DFT results

1. α-GaN, Si_Ga-v_Ga associate, C1 geometry, q = 0: RPBE at r²SCAN's lattice (remark: the ground state's spin is unsure) bond length Si-N (the shortest at the defect) 1.701 Å